Relaxed structures from a DFT study of Al(hfac) adsorbed on Rh(100)

They can include metastable forms and reference structures, such as a clean host or a free molecule. Learned potentials proposed many of the starting structures, and made any amorphous part.

A slab (AlC5F6HO2Rh125), relaxed in rev-vdW-DF2 with the first 75 atoms held:
140
Lattice="13.4753 0 0 0 13.4753 0 0 0 25" pbc="T T F"
Rh 0 0 6
Rh 2.695 0 6
Rh 5.39 0 6
Rh 8.085 0 6
Rh 10.78 0 6
Rh 0 2.695 6
Rh 2.695 2.695 6
Rh 5.39 2.695 6
Rh 8.085 2.695 6
Rh 10.78 2.695 6
Rh 0 5.39 6
Rh 2.695 5.39 6
Rh 5.39 5.39 6
Rh 8.085 5.39 6
Rh 10.78 5.39 6
Rh 0 8.085 6
Rh 2.695 8.085 6
Rh 5.39 8.085 6
Rh 8.085 8.085 6
Rh 10.78 8.085 6
Rh 0 10.78 6
Rh 2.695 10.78 6
Rh 5.39 10.78 6
Rh 8.085 10.78 6
Rh 10.78 10.78 6
Rh 1.348 1.348 7.906
Rh 4.043 1.348 7.906
Rh 6.738 1.348 7.906
Rh 9.433 1.348 7.906
Rh 12.128 1.348 7.906
Rh 1.348 4.043 7.906
Rh 4.043 4.043 7.906
Rh 6.738 4.043 7.906
Rh 9.433 4.043 7.906
Rh 12.128 4.043 7.906
Rh 1.348 6.738 7.906
Rh 4.043 6.738 7.906
Rh 6.738 6.738 7.906
Rh 9.433 6.738 7.906
Rh 12.128 6.738 7.906
Rh 1.348 9.433 7.906
Rh 4.043 9.433 7.906
Rh 6.738 9.433 7.906
Rh 9.433 9.433 7.906
Rh 12.128 9.433 7.906
Rh 1.348 12.128 7.906
Rh 4.043 12.128 7.906
Rh 6.738 12.128 7.906
Rh 9.433 12.128 7.906
Rh 12.128 12.128 7.906
Rh 0 0 9.811
Rh 2.695 0 9.811
Rh 5.39 0 9.811
Rh 8.085 0 9.811
Rh 10.78 0 9.811
Rh 0 2.695 9.811
Rh 2.695 2.695 9.811
Rh 5.39 2.695 9.811
Rh 8.085 2.695 9.811
Rh 10.78 2.695 9.811
Rh 0 5.39 9.811
Rh 2.695 5.39 9.811
Rh 5.39 5.39 9.811
Rh 8.085 5.39 9.811
Rh 10.78 5.39 9.811
Rh 0 8.085 9.811
Rh 2.695 8.085 9.811
Rh 5.39 8.085 9.811
Rh 8.085 8.085 9.811
Rh 10.78 8.085 9.811
Rh 0 10.78 9.811
Rh 2.695 10.78 9.811
Rh 5.39 10.78 9.811
Rh 8.085 10.78 9.811
Rh 10.78 10.78 9.811
Rh 6.753 1.338 11.71
Rh 9.436 1.347 11.717
Rh 12.124 1.347 11.716
Rh 9.424 4.047 11.724
Rh 12.123 4.045 11.72
Rh 4.041 6.744 11.725
Rh 6.752 6.744 11.712
Rh 9.433 6.736 11.73
Rh 12.125 6.739 11.727
Rh 1.334 6.753 11.711
Rh 1.351 9.441 11.726
Rh 4.044 9.438 11.722
Rh 6.741 9.434 11.721
Rh 9.436 9.431 11.728
Rh 12.13 9.433 11.73
Rh 1.366 12.143 11.741
Rh 4.039 12.139 11.736
Rh 6.732 12.136 11.731
Rh 9.436 12.121 11.72
Rh 12.134 12.126 11.722
Rh 1.349 1.353 11.751
Rh 4.032 1.361 11.755
Rh 1.351 4.033 11.752
Rh 4.027 4.028 11.775
Rh 6.708 4.009 11.766
Rh 10.763 2.693 13.549
Rh 13.406 2.7 13.545
Rh 13.464 5.406 13.549
Rh 5.403 10.758 13.544
Rh 8.114 13.469 13.541
Rh 13.46 13.463 13.541
Rh 10.786 0 13.553
Rh 8.098 2.686 13.552
Rh 2.678 5.444 13.555
Rh 5.428 5.438 13.559
Rh 8.095 5.391 13.554
Rh 10.779 5.388 13.556
Rh 0.004 8.091 13.554
Rh 2.69 8.102 13.554
Rh 5.395 8.097 13.55
Rh 8.084 8.085 13.554
Rh 10.781 8.084 13.555
Rh 0.006 10.784 13.554
Rh 2.694 10.768 13.557
Rh 8.091 10.778 13.553
Rh 10.784 10.785 13.553
Rh 5.45 13.412 13.582
Rh 5.404 2.685 13.664
Rh 2.736 13.466 13.682
Rh 2.545 2.752 13.81
Al 4.146 4.247 15.184
O 5.041 1.09 15.263
C 3.847 0.507 15.529
C 2.607 1.263 15.612
H 1.735 0.672 15.922
C 2.507 2.682 15.951
F 0.106 2.425 16.216
F 5.032 12.046 16.351
O 3.554 3.34 16.565
F 0.969 4.405 16.597
F 2.864 12.1 16.647
C 3.982 12.867 16.579
C 1.216 3.081 16.683
F 4.167 13.421 17.801
F 1.317 2.767 17.992

A slab (AlC5F6HO2Rh125), relaxed in rev-vdW-DF2 with the first 75 atoms held:
140
Lattice="13.4753 0 0 0 13.4753 0 0 0 25" pbc="T T F"
Rh 0 0 6
Rh 2.695 0 6
Rh 5.39 0 6
Rh 8.085 0 6
Rh 10.78 0 6
Rh 0 2.695 6
Rh 2.695 2.695 6
Rh 5.39 2.695 6
Rh 8.085 2.695 6
Rh 10.78 2.695 6
Rh 0 5.39 6
Rh 2.695 5.39 6
Rh 5.39 5.39 6
Rh 8.085 5.39 6
Rh 10.78 5.39 6
Rh 0 8.085 6
Rh 2.695 8.085 6
Rh 5.39 8.085 6
Rh 8.085 8.085 6
Rh 10.78 8.085 6
Rh 0 10.78 6
Rh 2.695 10.78 6
Rh 5.39 10.78 6
Rh 8.085 10.78 6
Rh 10.78 10.78 6
Rh 1.348 1.348 7.906
Rh 4.043 1.348 7.906
Rh 6.738 1.348 7.906
Rh 9.433 1.348 7.906
Rh 12.128 1.348 7.906
Rh 1.348 4.043 7.906
Rh 4.043 4.043 7.906
Rh 6.738 4.043 7.906
Rh 9.433 4.043 7.906
Rh 12.128 4.043 7.906
Rh 1.348 6.738 7.906
Rh 4.043 6.738 7.906
Rh 6.738 6.738 7.906
Rh 9.433 6.738 7.906
Rh 12.128 6.738 7.906
Rh 1.348 9.433 7.906
Rh 4.043 9.433 7.906
Rh 6.738 9.433 7.906
Rh 9.433 9.433 7.906
Rh 12.128 9.433 7.906
Rh 1.348 12.128 7.906
Rh 4.043 12.128 7.906
Rh 6.738 12.128 7.906
Rh 9.433 12.128 7.906
Rh 12.128 12.128 7.906
Rh 0 0 9.811
Rh 2.695 0 9.811
Rh 5.39 0 9.811
Rh 8.085 0 9.811
Rh 10.78 0 9.811
Rh 0 2.695 9.811
Rh 2.695 2.695 9.811
Rh 5.39 2.695 9.811
Rh 8.085 2.695 9.811
Rh 10.78 2.695 9.811
Rh 0 5.39 9.811
Rh 2.695 5.39 9.811
Rh 5.39 5.39 9.811
Rh 8.085 5.39 9.811
Rh 10.78 5.39 9.811
Rh 0 8.085 9.811
Rh 2.695 8.085 9.811
Rh 5.39 8.085 9.811
Rh 8.085 8.085 9.811
Rh 10.78 8.085 9.811
Rh 0 10.78 9.811
Rh 2.695 10.78 9.811
Rh 5.39 10.78 9.811
Rh 8.085 10.78 9.811
Rh 10.78 10.78 9.811
Rh 1.338 1.333 11.723
Rh 6.731 1.349 11.73
Rh 9.428 1.348 11.726
Rh 12.131 1.349 11.729
Rh 1.35 4.031 11.727
Rh 6.736 4.039 11.742
Rh 9.437 4.047 11.732
Rh 12.139 4.044 11.745
Rh 1.337 6.747 11.705
Rh 4.052 6.739 11.721
Rh 6.75 6.745 11.726
Rh 9.442 6.731 11.735
Rh 1.342 9.434 11.718
Rh 4.053 9.439 11.718
Rh 6.741 9.434 11.731
Rh 9.435 9.43 11.731
Rh 12.128 9.421 11.731
Rh 1.345 12.118 11.719
Rh 4.047 12.134 11.724
Rh 6.737 12.13 11.728
Rh 9.431 12.126 11.73
Rh 12.122 12.123 11.723
Rh 4.014 1.373 11.774
Rh 4.037 4.041 11.753
Rh 12.143 6.719 11.752
Rh 2.708 5.505 13.53
Rh 2.7 8.128 13.529
Rh 2.694 10.775 13.549
Rh 2.692 13.426 13.541
Rh 13.456 13.44 13.541
Rh 5.396 -0.001 13.554
Rh 8.082 0.003 13.555
Rh 10.773 -0.001 13.554
Rh 5.384 2.705 13.587
Rh 8.091 2.693 13.56
Rh 10.763 2.689 13.551
Rh 13.418 2.669 13.582
Rh 5.413 5.406 13.599
Rh 8.1 5.394 13.562
Rh 10.792 5.387 13.57
Rh 0.007 8.073 13.562
Rh 5.397 8.094 13.556
Rh 8.091 8.085 13.557
Rh 10.787 8.078 13.557
Rh 0.001 10.766 13.555
Rh 5.388 10.784 13.556
Rh 8.085 10.782 13.556
Rh 10.783 10.776 13.556
Rh 0.103 5.335 13.702
Rh 2.652 2.566 13.801
Al 4.039 4.232 15.291
C 1.257 3.189 15.443
C 1.171 4.683 15.525
O 2.433 5.288 15.584
H 0.299 2.663 15.68
C 2.432 2.453 15.95
F 1.029 0.501 16.269
F 3.191 0.249 16.526
O 3.499 3.054 16.529
C 2.171 1.124 16.677
F 12.562 4.659 16.696
C 0.335 5.195 16.704
F 0.215 6.54 16.7
F 0.91 4.845 17.884
F 2.03 1.361 17.998

A slab (AlC5F6HO2Rh125), relaxed in rev-vdW-DF2 with the first 75 atoms held:
140
Lattice="13.4753 0 0 0 13.4753 0 0 0 25" pbc="T T F"
Rh 0 0 6
Rh 2.695 0 6
Rh 5.39 0 6
Rh 8.085 0 6
Rh 10.78 0 6
Rh 0 2.695 6
Rh 2.695 2.695 6
Rh 5.39 2.695 6
Rh 8.085 2.695 6
Rh 10.78 2.695 6
Rh 0 5.39 6
Rh 2.695 5.39 6
Rh 5.39 5.39 6
Rh 8.085 5.39 6
Rh 10.78 5.39 6
Rh 0 8.085 6
Rh 2.695 8.085 6
Rh 5.39 8.085 6
Rh 8.085 8.085 6
Rh 10.78 8.085 6
Rh 0 10.78 6
Rh 2.695 10.78 6
Rh 5.39 10.78 6
Rh 8.085 10.78 6
Rh 10.78 10.78 6
Rh 1.348 1.348 7.906
Rh 4.043 1.348 7.906
Rh 6.738 1.348 7.906
Rh 9.433 1.348 7.906
Rh 12.128 1.348 7.906
Rh 1.348 4.043 7.906
Rh 4.043 4.043 7.906
Rh 6.738 4.043 7.906
Rh 9.433 4.043 7.906
Rh 12.128 4.043 7.906
Rh 1.348 6.738 7.906
Rh 4.043 6.738 7.906
Rh 6.738 6.738 7.906
Rh 9.433 6.738 7.906
Rh 12.128 6.738 7.906
Rh 1.348 9.433 7.906
Rh 4.043 9.433 7.906
Rh 6.738 9.433 7.906
Rh 9.433 9.433 7.906
Rh 12.128 9.433 7.906
Rh 1.348 12.128 7.906
Rh 4.043 12.128 7.906
Rh 6.738 12.128 7.906
Rh 9.433 12.128 7.906
Rh 12.128 12.128 7.906
Rh 0 0 9.811
Rh 2.695 0 9.811
Rh 5.39 0 9.811
Rh 8.085 0 9.811
Rh 10.78 0 9.811
Rh 0 2.695 9.811
Rh 2.695 2.695 9.811
Rh 5.39 2.695 9.811
Rh 8.085 2.695 9.811
Rh 10.78 2.695 9.811
Rh 0 5.39 9.811
Rh 2.695 5.39 9.811
Rh 5.39 5.39 9.811
Rh 8.085 5.39 9.811
Rh 10.78 5.39 9.811
Rh 0 8.085 9.811
Rh 2.695 8.085 9.811
Rh 5.39 8.085 9.811
Rh 8.085 8.085 9.811
Rh 10.78 8.085 9.811
Rh 0 10.78 9.811
Rh 2.695 10.78 9.811
Rh 5.39 10.78 9.811
Rh 8.085 10.78 9.811
Rh 10.78 10.78 9.811
Rh 1.348 1.345 11.726
Rh 4.044 1.345 11.728
Rh 6.737 1.347 11.729
Rh 12.126 1.35 11.724
Rh 9.434 1.35 11.724
Rh 1.339 4.048 11.738
Rh 4.041 4.035 11.721
Rh 6.743 4.042 11.724
Rh 9.444 4.043 11.736
Rh 1.36 6.728 11.725
Rh 4.046 6.736 11.719
Rh 6.736 6.737 11.72
Rh 9.427 6.732 11.731
Rh 12.128 6.749 11.745
Rh 4.04 9.44 11.72
Rh 6.738 9.434 11.725
Rh 9.438 9.429 11.746
Rh 1.358 12.132 11.719
Rh 4.042 12.128 11.73
Rh 6.735 12.129 11.728
Rh 9.421 12.139 11.714
Rh 12.126 12.13 11.73
Rh 12.135 4.06 11.759
Rh 1.331 9.415 11.751
Rh 12.128 9.425 11.768
Rh 2.731 5.383 13.543
Rh 8.073 5.371 13.543
Rh 2.726 8.086 13.542
Rh 8.047 8.097 13.542
Rh 0.004 0.006 13.555
Rh 2.695 -0.001 13.555
Rh 5.39 -0.001 13.556
Rh 8.086 0.002 13.554
Rh 10.775 0.01 13.556
Rh 0.004 2.659 13.551
Rh 2.698 2.691 13.554
Rh 5.391 2.698 13.554
Rh 8.088 2.691 13.554
Rh 10.771 2.674 13.56
Rh 5.395 5.39 13.552
Rh 10.777 5.412 13.623
Rh 0.038 8.132 13.635
Rh 5.385 8.083 13.552
Rh 0.024 10.824 13.582
Rh 2.705 10.783 13.556
Rh 5.39 10.778 13.556
Rh 8.077 10.793 13.552
Rh 10.755 10.817 13.567
Rh 0.012 5.288 13.671
Rh 10.704 8.065 13.704
Al 12.14 9.577 15.192
O 0.138 6.671 15.252
C 12.641 5.827 15.61
C 11.215 6.172 15.596
C 10.807 7.598 15.803
H 10.6 5.441 16.144
F 8.501 6.881 16.12
O 11.712 8.439 16.46
F 0.882 4.461 16.594
C 9.487 7.711 16.586
F 8.991 8.967 16.577
F 12.297 3.726 16.697
C 13.07 4.84 16.708
F 12.921 5.425 17.922
F 9.687 7.363 17.878

A slab (AlC5F6HO2Rh125), relaxed in rev-vdW-DF2 with the first 75 atoms held:
140
Lattice="13.4753 0 0 0 13.4753 0 0 0 25" pbc="T T F"
Rh 0 0 6
Rh 2.695 0 6
Rh 5.39 0 6
Rh 8.085 0 6
Rh 10.78 0 6
Rh 0 2.695 6
Rh 2.695 2.695 6
Rh 5.39 2.695 6
Rh 8.085 2.695 6
Rh 10.78 2.695 6
Rh 0 5.39 6
Rh 2.695 5.39 6
Rh 5.39 5.39 6
Rh 8.085 5.39 6
Rh 10.78 5.39 6
Rh 0 8.085 6
Rh 2.695 8.085 6
Rh 5.39 8.085 6
Rh 8.085 8.085 6
Rh 10.78 8.085 6
Rh 0 10.78 6
Rh 2.695 10.78 6
Rh 5.39 10.78 6
Rh 8.085 10.78 6
Rh 10.78 10.78 6
Rh 1.348 1.348 7.906
Rh 4.043 1.348 7.906
Rh 6.738 1.348 7.906
Rh 9.433 1.348 7.906
Rh 12.128 1.348 7.906
Rh 1.348 4.043 7.906
Rh 4.043 4.043 7.906
Rh 6.738 4.043 7.906
Rh 9.433 4.043 7.906
Rh 12.128 4.043 7.906
Rh 1.348 6.738 7.906
Rh 4.043 6.738 7.906
Rh 6.738 6.738 7.906
Rh 9.433 6.738 7.906
Rh 12.128 6.738 7.906
Rh 1.348 9.433 7.906
Rh 4.043 9.433 7.906
Rh 6.738 9.433 7.906
Rh 9.433 9.433 7.906
Rh 12.128 9.433 7.906
Rh 1.348 12.128 7.906
Rh 4.043 12.128 7.906
Rh 6.738 12.128 7.906
Rh 9.433 12.128 7.906
Rh 12.128 12.128 7.906
Rh 0 0 9.811
Rh 2.695 0 9.811
Rh 5.39 0 9.811
Rh 8.085 0 9.811
Rh 10.78 0 9.811
Rh 0 2.695 9.811
Rh 2.695 2.695 9.811
Rh 5.39 2.695 9.811
Rh 8.085 2.695 9.811
Rh 10.78 2.695 9.811
Rh 0 5.39 9.811
Rh 2.695 5.39 9.811
Rh 5.39 5.39 9.811
Rh 8.085 5.39 9.811
Rh 10.78 5.39 9.811
Rh 0 8.085 9.811
Rh 2.695 8.085 9.811
Rh 5.39 8.085 9.811
Rh 8.085 8.085 9.811
Rh 10.78 8.085 9.811
Rh 0 10.78 9.811
Rh 2.695 10.78 9.811
Rh 5.39 10.78 9.811
Rh 8.085 10.78 9.811
Rh 10.78 10.78 9.811
Rh 4.043 1.347 11.722
Rh 6.738 1.35 11.736
Rh 1.345 1.351 11.726
Rh 12.122 1.359 11.744
Rh 1.343 4.043 11.727
Rh 4.052 4.042 11.731
Rh 1.351 6.737 11.726
Rh 4.04 6.737 11.728
Rh 9.436 6.744 11.72
Rh 12.144 6.749 11.711
Rh 6.723 6.75 11.712
Rh 1.348 9.433 11.73
Rh 4.041 9.431 11.73
Rh 6.737 9.43 11.729
Rh 9.433 9.434 11.723
Rh 12.128 9.432 11.729
Rh 1.347 12.127 11.726
Rh 4.04 12.123 11.724
Rh 6.735 12.121 11.719
Rh 9.433 12.124 11.721
Rh 12.125 12.13 11.727
Rh 9.43 1.35 11.756
Rh 6.753 4.028 11.762
Rh 9.44 4.017 11.769
Rh 12.113 4.018 11.765
Rh 8.084 5.437 13.542
Rh 10.79 5.424 13.528
Rh 8.085 10.768 13.549
Rh 8.071 13.429 13.541
Rh 10.789 13.449 13.541
Rh 5.373 13.466 13.542
Rh 2.694 0.002 13.553
Rh 0.03 2.697 13.561
Rh 2.704 2.694 13.553
Rh 5.374 2.691 13.562
Rh 0.009 5.401 13.551
Rh 2.697 5.387 13.556
Rh 5.39 5.395 13.555
Rh 0.001 8.084 13.555
Rh 2.695 8.084 13.557
Rh 5.388 8.083 13.556
Rh 8.082 8.093 13.555
Rh 10.785 8.096 13.556
Rh 2.694 10.781 13.557
Rh 5.39 10.779 13.554
Rh 10.779 10.775 13.555
Rh 13.473 10.78 13.555
Rh 0.013 13.468 13.55
Rh 8.085 2.617 13.698
Rh 10.827 2.666 13.844
Al 9.44 4.724 15.465
C 9.885 1.92 15.69
H 10.054 0.84 15.791
C 8.467 2.35 15.799
C 10.988 2.788 16.039
F 7.755 0.086 16.237
O 8.203 3.624 16.19
F 12.389 0.863 16.408
F 13.352 2.833 16.435
O 10.826 4.067 16.422
F 6.263 1.678 16.475
C 7.573 1.394 16.6
C 12.205 2.169 16.73
F 7.884 1.471 17.914
F 12.044 2.23 18.07

A slab (Rh125), relaxed in rev-vdW-DF2 with the first 75 atoms held:
125
Lattice="13.4753 0 0 0 13.4753 0 0 0 20" pbc="T T F"
Rh 0 0 6
Rh 2.695 0 6
Rh 5.39 0 6
Rh 8.085 0 6
Rh 10.78 0 6
Rh 0 2.695 6
Rh 2.695 2.695 6
Rh 5.39 2.695 6
Rh 8.085 2.695 6
Rh 10.78 2.695 6
Rh 0 5.39 6
Rh 2.695 5.39 6
Rh 5.39 5.39 6
Rh 8.085 5.39 6
Rh 10.78 5.39 6
Rh 0 8.085 6
Rh 2.695 8.085 6
Rh 5.39 8.085 6
Rh 8.085 8.085 6
Rh 10.78 8.085 6
Rh 0 10.78 6
Rh 2.695 10.78 6
Rh 5.39 10.78 6
Rh 8.085 10.78 6
Rh 10.78 10.78 6
Rh 1.348 1.348 7.906
Rh 4.043 1.348 7.906
Rh 6.738 1.348 7.906
Rh 9.433 1.348 7.906
Rh 12.128 1.348 7.906
Rh 1.348 4.043 7.906
Rh 4.043 4.043 7.906
Rh 6.738 4.043 7.906
Rh 9.433 4.043 7.906
Rh 12.128 4.043 7.906
Rh 1.348 6.738 7.906
Rh 4.043 6.738 7.906
Rh 6.738 6.738 7.906
Rh 9.433 6.738 7.906
Rh 12.128 6.738 7.906
Rh 1.348 9.433 7.906
Rh 4.043 9.433 7.906
Rh 6.738 9.433 7.906
Rh 9.433 9.433 7.906
Rh 12.128 9.433 7.906
Rh 1.348 12.128 7.906
Rh 4.043 12.128 7.906
Rh 6.738 12.128 7.906
Rh 9.433 12.128 7.906
Rh 12.128 12.128 7.906
Rh 0 0 9.811
Rh 2.695 0 9.811
Rh 5.39 0 9.811
Rh 8.085 0 9.811
Rh 10.78 0 9.811
Rh 0 2.695 9.811
Rh 2.695 2.695 9.811
Rh 5.39 2.695 9.811
Rh 8.085 2.695 9.811
Rh 10.78 2.695 9.811
Rh 0 5.39 9.811
Rh 2.695 5.39 9.811
Rh 5.39 5.39 9.811
Rh 8.085 5.39 9.811
Rh 10.78 5.39 9.811
Rh 0 8.085 9.811
Rh 2.695 8.085 9.811
Rh 5.39 8.085 9.811
Rh 8.085 8.085 9.811
Rh 10.78 8.085 9.811
Rh 0 10.78 9.811
Rh 2.695 10.78 9.811
Rh 5.39 10.78 9.811
Rh 8.085 10.78 9.811
Rh 10.78 10.78 9.811
Rh 1.348 1.347 11.73
Rh 4.043 1.347 11.731
Rh 6.738 1.347 11.731
Rh 9.433 1.348 11.731
Rh 12.128 1.347 11.731
Rh 1.348 4.043 11.73
Rh 4.043 4.043 11.73
Rh 6.738 4.043 11.731
Rh 9.432 4.042 11.731
Rh 12.128 4.043 11.731
Rh 1.347 6.738 11.731
Rh 4.043 6.738 11.731
Rh 6.738 6.738 11.731
Rh 9.433 6.738 11.73
Rh 12.128 6.738 11.731
Rh 1.348 9.432 11.731
Rh 4.043 9.432 11.731
Rh 6.738 9.433 11.731
Rh 9.433 9.433 11.731
Rh 12.128 9.433 11.731
Rh 1.348 12.128 11.73
Rh 4.043 12.128 11.731
Rh 6.737 12.128 11.73
Rh 9.433 12.128 11.73
Rh 12.128 12.128 11.731
Rh 0 0 13.556
Rh 2.695 0 13.556
Rh 5.39 0 13.557
Rh 8.085 0 13.557
Rh 10.78 0 13.557
Rh 0 2.695 13.556
Rh 2.695 2.695 13.556
Rh 5.39 2.695 13.556
Rh 8.085 2.695 13.557
Rh 10.78 2.695 13.557
Rh 0 5.39 13.557
Rh 2.695 5.39 13.557
Rh 5.39 5.39 13.557
Rh 8.085 5.39 13.556
Rh 10.78 5.39 13.557
Rh 0.001 8.085 13.557
Rh 2.695 8.085 13.557
Rh 5.39 8.085 13.556
Rh 8.085 8.085 13.556
Rh 10.78 8.085 13.557
Rh 0.001 10.78 13.557
Rh 2.695 10.78 13.557
Rh 5.39 10.78 13.557
Rh 8.085 10.781 13.557
Rh 10.78 10.78 13.556
